Calculated properties

With HSE06 on r²SCAN geometries, we obtain for an O atom (neighbours Ga at 1.88 Å (which has 4 O), Zn at 2.11 Å (5 O), In at 2.19 Å (5 O), In at 2.19 Å (4 O); 4.16 Å from the defect) at an O vacancy holding one H (charge 0; as H on metal; the missing O was bonded to 2 In and 1 Zn; nearest metals In at 2.0 Å, Zn at 2.1 Å, In at 2.6 Å, Ga at 3.2 Å and Ga at 3.3 Å) in a-InGaZnO<sub>4</sub> obtained at a quenching rate of 270 K ps⁻¹ (remark: not checked against measurements; a learned potential made the glass; it may ionize in a larger cell; this form is never the stable one in HSE06) an isotropic component of the ¹⁷O hyperfine tensor of -97.0 MHz, a smallest-magnitude principal value of the ¹⁷O hyperfine tensor of -87.0 MHz, a ¹⁷O hyperfine coupling A<sub>yy</sub> (intermediate-magnitude principal value) of -87.0 MHz and a ¹⁷O hyperfine tensor eigenvalue of greatest magnitude of -116 MHz.
Calculations on an O atom (neighbours Ga at 1.82 Å (which has 4 O), Zn at 1.90 Å (4 O), Zn at 1.92 Å (4 O); 2.69 Å from the defect) at an O vacancy holding two H (charge +1; as two H on metals; the missing O was bonded to 2 Ga and 1 Zn; nearest metals Ga at 1.8 Å, Ga at 2.2 Å, Zn at 2.3 Å, Ga at 2.9 Å and Ga at 3.2 Å) in amorphous gallium zinc oxide with an atomic Ga:Zn ratio of 5:1 with LAK on r²SCAN geometries (remark: a learned potential made the glass; the structure isn't a minimum in HSE06; this form is never the stable one in HSE06) yield an isotropic component of the ¹⁷O hyperfine tensor of -22.6 MHz, a smallest-magnitude principal value of the ¹⁷O hyperfine tensor of -11.9 MHz, a ¹⁷O hyperfine coupling A<sub>yy</sub> (intermediate-magnitude principal value) of -12.0 MHz and a ¹⁷O hyperfine tensor eigenvalue of greatest magnitude of -44.1 MHz.
With LAK on r²SCAN geometries, we obtain for an O atom (neighbours Zn at 1.93 Å (which has 2 O), Zn at 1.94 Å (4 O), Ga at 2.04 Å (4 O), Zn at 2.14 Å (4 O); 2.66 Å from the defect) at an O vacancy holding one H (charge 0; as H on metal; the missing O was bonded to 1 Ga and 3 Zn; nearest metals Ga at 2.0 Å, Zn at 2.0 Å, Zn at 2.5 Å, Zn at 2.5 Å and Zn at 2.8 Å) in amorphous Ga-Zn oxide (Ga:Zn = 1:2) (remark: not checked against measurements; a learned potential made the glass; this form is never the stable one in HSE06) an isotropic component of the ¹⁷O hyperfine tensor of -25.4 MHz, a smallest-magnitude principal value of the ¹⁷O hyperfine tensor of -16.8 MHz, a ¹⁷O hyperfine coupling A<sub>yy</sub> (intermediate-magnitude principal value) of -17.1 MHz and a ¹⁷O hyperfine tensor eigenvalue of greatest magnitude of -42.2 MHz.
Calculations on an O atom (neighbours Zn at 1.94 Å (which has 4 O), Zn at 1.96 Å (4 O), In at 2.10 Å (6 O); 3.28 Å from the defect) at an O vacancy holding one H (charge 0; as H on metal; the missing O was bonded to 2 In and 2 Zn; nearest metals In at 1.7 Å, In at 2.1 Å, Zn at 2.5 Å, Zn at 2.7 Å and Zn at 2.9 Å) in amorphous 5:1:6 indium-gallium-zinc oxide with HSE06 on r²SCAN geometries (remark: not checked against measurements; a learned potential made the glass; it may ionize in a larger cell; this form is never the stable one in HSE06) yield an isotropic component of the ¹⁷O hyperfine tensor of -32.0 MHz, a smallest-magnitude principal value of the ¹⁷O hyperfine tensor of -23.8 MHz, a ¹⁷O hyperfine coupling A<sub>yy</sub> (intermediate-magnitude principal value) of -23.9 MHz and a ¹⁷O hyperfine tensor eigenvalue of greatest magnitude of -48.3 MHz.
With LAK on r²SCAN geometries, we obtain for an O atom (neighbours In at 2.07 Å (which has 5 O), In at 2.15 Å (6 O), In at 2.33 Å (7 O), In at 2.38 Å (7 O); 3.71 Å from the defect) at an O vacancy holding one H (charge 0; as H on metal; the missing O was bonded to 2 In and 2 Ga; nearest metals In at 1.8 Å, Ga at 2.1 Å, In at 2.5 Å, Ga at 2.9 Å and In at 3.0 Å) in amorphous indium gallium oxide with an atomic In:Ga ratio of 2:1 (remark: not checked against measurements; a learned potential made the glass; it may ionize in a larger cell; this form is never the stable one in HSE06) an isotropic component of the ¹⁷O hyperfine tensor of -28.3 MHz, a smallest-magnitude principal value of the ¹⁷O hyperfine tensor of -19.5 MHz, a ¹⁷O hyperfine coupling A<sub>yy</sub> (intermediate-magnitude principal value) of -19.7 MHz and a ¹⁷O hyperfine tensor eigenvalue of greatest magnitude of -45.5 MHz.
With HSE06 on r²SCAN geometries, we obtain for an O atom (neighbours Ga at 1.86 Å (which has 5 O), In at 2.06 Å (6 O), In at 2.06 Å (3 O); 3.83 Å from the defect) at an O vacancy (charge +1; the missing O was bonded to 1 In and 2 Ga; nearest metals In at 2.1 Å, Ga at 2.2 Å, Ga at 2.4 Å, Ga at 2.8 Å and Ga at 2.8 Å) in amorphous In-Ga oxide (In:Ga = 1:5) (remark: not checked against measurements; a learned potential made the glass; this form is never the stable one in HSE06) an isotropic component of the ¹⁷O hyperfine tensor of -74.7 MHz, a smallest-magnitude principal value of the ¹⁷O hyperfine tensor of -62.7 MHz, a ¹⁷O hyperfine coupling A<sub>yy</sub> (intermediate-magnitude principal value) of -63.0 MHz and a ¹⁷O hyperfine tensor eigenvalue of greatest magnitude of -98.4 MHz.